Calculated properties

Calculations on the band of the O-H stretch of hydrogen-bonded OH bonded to two Al and Ru (the higher in wavenumber of 2 such; one mode per cell) at the reacting site after the step O-H* + RuCp2 → O-Ru(C5H5)* + CpH on hydroxylated α-Al2O3(0001), with 15.3 bridging OH per nm² (1.4 nm² cell) with rev-vdW-DF2 (remark: such values missed their lab check in r2SCAN+rVV10; the product may have lower forms) yield a harm. freq. of 3481 cm^-1. With DFT-PBEsol, we obtain for the band of the Si-O stretch of OH bonded to Hf and Si (one mode per cell) at the reacting site after the step O-SiMe3* + HfCl4 → O-HfCl3* + SiMe3Cl (earlier: SiMe3(NMe2) binds at O-H and loses NMe2 as HNMe2) on α-cristobalite SiO2(101) with a single-silanol density of 4.9 nm⁻² (simulation cell of 1.6 nm²) (remark: such values missed their lab check in r2SCAN+rVV10; the product may have lower forms; less sure, as it couples to atoms that were held) a harm. freq. of 807 cm^-1. Calculations on the band of the bend of OH bonded to two Hf (the highest in wavenumber of 5 such; one mode per cell) at the reacting site before the step O-HfCl3* + H2O → O-HfCl2(OH)* + HCl (earlier: HfCl4 binds at O-H and loses Cl as HCl) on amorphous HfO2 with a surface OH density of 6.7 nm⁻² (simulation cell of 1.2 nm²) with rev-vdW-DF2 (remark: such values missed their lab check in r2SCAN+rVV10; one small patch, and a learned potential made the glass) yield a harm. freq. of 1282 cm^-1. Calculations on the band of the free N-H stretch of hydrogen-bonded NH2 bonded to Hf and Si (the higher in wavenumber of 2 such; one mode per cell) at the reacting site after the step N-HfCl(NH2)2* + NH3 → N-Hf(NH2)3* + HCl (earlier: HfCl4 binds at N-H and loses Cl as HCl, then NH3 replaces the grafted group's Cl with NH2, releasing HCl (twice)) on β-Si3N4(0001) with 6.0 NH2 and 6.0 NH per nm² (1.5 nm² cell) with r²SCAN+rVV10 (remark: such values missed their lab check in r2SCAN+rVV10; the product may have lower forms) yield a harm. freq. of 3558 cm^-1 and a harmonic frequency with H replaced by D of 2613 cm^-1. With r²SCAN+rVV10, we obtain for the band of the up-and-down vibration of H bonded to three Mo (mixed with the in-plane vibration of H bonded to three Mo; one mode per cell) at the reacting site after the step aniline → NHPh* + H* (aniline dissociates at a bond to H) on bare (110)-oriented Mo (simulation cell of 1.1 nm²) (remark: such values missed their lab check in r2SCAN+rVV10; the product may have lower forms) a harm. freq. of 1151 cm^-1 and a harmonic frequency with H replaced by D of 814 cm^-1. Calculations on the band of the rock of CH3 bonded to Si (mixed with the antisymmetric Si-C stretch of CH3 bonded to Si; the 3rd highest in wavenumber of 3 such; 2 modes per cell) at the reacting site after the step SiMe3Cl → SiMe3* + Cl* on clean (100) face of silicon with p(2×2)-ordered buckled dimers (simulation cell of 1.2 nm²) with DFT-PBEsol (remark: the product may have lower forms) yield an intensity-weighted average harmonic wavenumber of 677 cm^-1. With DFT-PBEsol, we obtain for the band of the In-O stretch of O bonded to two Ga and In (mixed with the Ga-O stretch of O bonded to two Ga and In; skeletal bend at Ga bonded to five O; one mode per cell) at the reacting site before the step O-GaMe2* + H2O → O-GaMe(OH)* + CH4 (earlier: GaMe3 binds at O-H and loses Me as CH4) on amorphous InGaZnO4 with a surface OH density of 6.9 nm⁻² (simulation cell of 1.2 nm²) (remark: such values missed their lab check in r2SCAN+rVV10; one small patch, and a learned potential made the glass; noisy force constants) a harm. freq. of 641 cm^-1.